{"compound": "Ru(0001) (clean surface)", "system": "reaction [C5H9O2]* + Ru(tmm)(CO)3 → [C5H9O2]Ru(tmm)(CO)2* + CO (Ru(tmm)(CO)3 = tricarbonyl(trimethylenemethane)ruthenium) at a full inhibitor layer of pivalic acid (bound by tBuCOOH → C5H9O2* + ½ H2; 3.8 per nm²), less one molecule per cell,, 1.57 nm² slab cell, gas phase at 10 Pa", "method": "transition-state theory on optB88-vdW//r²SCAN+rVV10", "remark": "not checked against measurements; from a constrained structure, not a true saddle; the products lie above the transition state; with estimated vibrations", "base-10 logarithm of the unimolecular rate constant from the adsorbed state in s⁻¹ at 250 °C": 3.2}
{"compound": "a-Si3N4 surface bearing 4.3 NH2 groups and 4.3 NH groups per nm²", "system": "reaction [C5H7O2]* + Ru(EtCp)(dmpd) → dmpd* + [C5H7O2]Ru(EtCp) (Ru(EtCp)(dmpd) = (2,4-dimethylpentadienyl)(ethylcyclopentadienyl)ruthenium) at a full inhibitor layer of acetylacetone (enol) (bound by Hacac + NH2* → C5H7O2* + NH3; 3.4 per nm²), less one molecule per cell,, 1.16 nm² slab cell, gas phase at 10 Pa", "method": "transition-state theory on HSE06-D3(BJ)//r²SCAN+rVV10", "remark": "not checked against measurements; crowded by its periodic images; from a constrained structure, not a true saddle; its edge-sharing tetrahedra may be unusually reactive; one patch of a glass that a learned potential made; the slab has a lower form; with estimated vibrations", "base-10 logarithm of the unimolecular rate constant from the adsorbed state in s⁻¹ at 250 °C": -56.3}
{"compound": "amorphous HfO2 with 6.7 OH/nm²", "system": "reaction [C5H7O2]* + Hf(MeCp)2Me(OMe) → Me* + [C5H7O2]Hf(MeCp)2(OMe)* (Hf(MeCp)2Me(OMe) = methoxo(methyl)bis(methylcyclopentadienyl)hafnium) at a full inhibitor layer of acetylacetone (enol) (bound by Hacac + OH* → C5H7O2* + H2O; 3.3 per nm²), less one molecule per cell,, 1.19 nm² slab cell, gas phase at 10 Pa", "method": "transition-state theory on rev-vdW-DF2//r²SCAN+rVV10", "remark": "not checked against measurements; one patch of a glass that a learned potential made; with estimated vibrations", "base-10 logarithm of the unimolecular rate constant from the adsorbed state in s⁻¹ at 250 °C": -13.0}
{"compound": "amorphous WO3 with 4.1 OH/nm² (model of the native oxide on W)", "system": "reaction O-H* + RuO4 → O-RuO3(OH)*, 1.46 nm² slab cell, gas phase at 10 Pa", "method": "transition-state theory on rev-vdW-DF2//r²SCAN+rVV10", "remark": "this method missed its lab check on sticking probabilities; a lower path may exist; one patch of a glass that a learned potential made; with estimated vibrations", "base-10 logarithm of the unimolecular rate constant from the adsorbed state in s⁻¹ at 250 °C": 1.0}
{"compound": "Cu(111) (clean surface)", "system": "reaction Ru(tmm)(CO)3 → Ru(CO)3* + tmm* (Ru(tmm)(CO)3 = tricarbonyl(trimethylenemethane)ruthenium) at a full inhibitor layer of benzotriazole (bound by benzotriazole → C6H4N3* + ½ H2; 4.7 per nm²), 1.48 nm² slab cell, gas phase at 10 Pa", "method": "transition-state theory on rev-vdW-DF2//r²SCAN+rVV10", "remark": "not checked against measurements; a surface atom is drawn up, over an unknown barrier; from a constrained structure, not a true saddle; its electronic state is in doubt; with estimated vibrations", "base-10 logarithm of the unimolecular rate constant from the adsorbed state in s⁻¹ at 250 °C": -21.9}
{"compound": "amorphous Al2O3 with 7.2 OH/nm²", "system": "reaction O-H* + HfCp(OMe)3 → O-Hf(OMe)3* + CpH (HfCp(OMe)3 = (cyclopentadienyl)trimethoxohafnium), 1.11 nm² slab cell, gas phase at 10 Pa", "method": "transition-state theory on optB88-vdW//r²SCAN+rVV10", "remark": "r2SCAN+rVV10 missed its lab check on sticking probabilities; a higher saddle may lie on the way; a lower path may exist; crowded by its periodic images; one patch of a glass that a learned potential made; other bonds change too; the slab has a lower form; with estimated vibrations", "base-10 logarithm of the unimolecular rate constant from the adsorbed state in s⁻¹ at 250 °C": 3.4}
{"compound": "bare TiN(100)", "system": "reaction Ru(EtCp)(dmpd) → Ru(EtCp)* + dmpd* (Ru(EtCp)(dmpd) = (2,4-dimethylpentadienyl)(ethylcyclopentadienyl)ruthenium) at a full inhibitor layer of ethanol (bound by EtOH → C2H5O* + ½ H2; 6.7 per nm²), less one molecule per cell,, 1.78 nm² cell, gas at 10 Pa", "method": "transition-state theory on rev-vdW-DF2//r²SCAN+rVV10", "remark": "not checked against measurements; from a constrained structure, not a true saddle; with estimated vibrations", "base-10 logarithm of the unimolecular rate constant from the adsorbed state in s⁻¹ at 250 °C": -49.6}
{"compound": "methylated a-SiO2 (SiOCH model) with 2.8 Si-CH3 and 1.4 OH per nm²", "system": "reaction [C4H7O2]* + Ru(EtCp)2 → EtCp* + [C4H7O2]Ru(EtCp) (Ru(EtCp)2 = bis(ethylcyclopentadienyl)ruthenium) at a full inhibitor layer of butanoic acid (bound by nPrCOOH + OH* → C4H7O2* + H2O; 0.7 per nm²), 1.45 nm² slab cell, gas phase at 10 Pa", "method": "transition-state theory on HSE06-D3(BJ)//r²SCAN+rVV10", "remark": "not checked against measurements; a higher saddle may lie on the way; from a constrained structure, not a true saddle; one patch of a glass that a learned potential made; the slab may have a lower form; with estimated vibrations", "base-10 logarithm of the unimolecular rate constant from the adsorbed state in s⁻¹ at 250 °C": -17.1}
{"compound": "bare W(110)", "system": "reaction [C5H4N]* + Hf(NEtMe)4 → NEtMe* + [C5H4N]Hf(NEtMe)3* (Hf(NEtMe)4 = tetrakis(ethylmethylamido)hafnium) at a full inhibitor layer of pyridine (bound by pyridine → C5H4N* + ½ H2; 4.7 per nm²), 1.48 nm² cell, gas at 10 Pa", "method": "transition-state theory on optB88-vdW//r²SCAN+rVV10", "remark": "not checked against measurements; a structure isn't fully relaxed; from a constrained structure, not a true saddle; with estimated vibrations", "base-10 logarithm of the unimolecular rate constant from the adsorbed state in s⁻¹ at 250 °C": -55.1}
{"compound": "amorphous TiO2 with 4.1 OH/nm²", "system": "reaction O-[C3H9Si]* + Ru(EtCp)2 → O-Ru(EtCp)* + [C3H9Si]EtCp (Ru(EtCp)2 = bis(ethylcyclopentadienyl)ruthenium) at a full inhibitor layer of (dimethylamino)trimethylsilane (bound by SiMe3(NMe2) + H* → SiC3H9* + C2H7N; 3.4 per nm²), less one molecule per cell,, 1.46 nm² slab cell, gas phase at 10 Pa", "method": "transition-state theory on HSE06-D3(BJ)//r²SCAN+rVV10", "remark": "not checked against measurements; one patch of a glass that a learned potential made; with estimated vibrations", "base-10 logarithm of the unimolecular rate constant from the adsorbed state in s⁻¹ at 250 °C": -29.4}
{"compound": "Mo(110) (clean surface)", "system": "reaction HfCp(NMe2)3 → Hf(NMe2)3* + C5H5* (HfCp(NMe2)3 = (cyclopentadienyl)tris(dimethylamido)hafnium), 1.12 nm² slab cell, gas phase at 10 Pa", "method": "transition-state theory on optB88-vdW//r²SCAN+rVV10", "remark": "r2SCAN+rVV10 missed its lab check on sticking probabilities; a higher saddle may lie on the way; crowded by its periodic images; the saddle covers only part of the step; with estimated vibrations", "base-10 logarithm of the unimolecular rate constant from the adsorbed state in s⁻¹ at 250 °C": 4.9}
{"compound": "amorphous Ta2O5 with 4.7 OH/nm²", "system": "reaction O-H* + Ru(C6H6)(chd) → O-Ru(chd)(C6H6·H)* (Ru(C6H6)(chd) = (benzene)(1,3-cyclohexadiene)ruthenium), 1.27 nm² slab cell, gas phase at 10 Pa", "method": "transition-state theory on rev-vdW-DF2//r²SCAN+rVV10", "remark": "this method missed its lab check on sticking probabilities; a lower path may exist; one patch of a glass that a learned potential made; the slab has a lower form; with estimated vibrations", "base-10 logarithm of the unimolecular rate constant from the adsorbed state in s⁻¹ at 250 °C": -0.4}
{"compound": "Cu2O(100) with a bridging OH density of 5.6 nm⁻², as a model of the native oxide on Cu", "system": "reaction O-H* + Ru(tmm)(CO)3 → O-Ru(CO)3(tmm·H)* (Ru(tmm)(CO)3 = tricarbonyl(trimethylenemethane)ruthenium) at a full inhibitor layer of ethanol (bound by EtOH + OH* → C2H5O* + H2O; 5.6 per nm²), less one molecule per cell,, 1.43 nm² slab cell, gas phase at 10 Pa", "method": "transition-state theory on HSE06-D3(BJ)//r²SCAN+rVV10", "remark": "not checked against measurements; with estimated vibrations", "base-10 logarithm of the unimolecular rate constant from the adsorbed state in s⁻¹ at 250 °C": -9.4}
{"compound": "Si(100)-(2×1):H with one H per dimer atom", "system": "reaction GeCl4 → GeCl3* + Cl* (opening one of the surface's Si-Si bonds), 1.18 nm² slab cell, gas phase at 10 Pa", "method": "transition-state theory on ωB97M-V//r²SCAN+rVV10", "remark": "r2SCAN+rVV10 missed its lab check on sticking probabilities; from a constrained structure, not a true saddle; with estimated vibrations", "base-10 logarithm of the unimolecular rate constant from the adsorbed state in s⁻¹ at 250 °C": -5.2}
{"compound": "Si0.5Ge0.5(100)(2×1) at 1 ML H coverage (one H on each dimer atom)", "system": "reaction GeH4 → GeH3* + H* (opening one of the surface's Si-Ge bonds), 1.22 nm² slab cell, gas phase at 10 Pa", "method": "transition-state theory on rev-vdW-DF2//r²SCAN+rVV10", "remark": "this method missed its lab check on sticking probabilities; one random arrangement of the alloy; with estimated vibrations", "base-10 logarithm of the unimolecular rate constant from the adsorbed state in s⁻¹ at 250 °C": -5.6}
{"compound": "clean NiAl(110) surface", "system": "reaction HfCl4 → HfCl3* + Cl* at a full inhibitor layer of aniline (bound by aniline → C6H6N* + ½ H2; 4.3 per nm²), less one molecule per cell,, 0.92 nm² slab cell, gas phase at 10 Pa", "method": "transition-state theory on rev-vdW-DF2//r²SCAN+rVV10", "remark": "not checked against measurements; from a constrained structure, not a true saddle; the top may be a constrained point on the way into the layer; with estimated vibrations", "base-10 logarithm of the unimolecular rate constant from the adsorbed state in s⁻¹ at 250 °C": 6.6}